Simulation summary

* Pd₃Pt(11-20) in P-6m2, 5.5 Å slab: TASK DOS within ~0.2 eV of E_F 1.659 states/eV per atom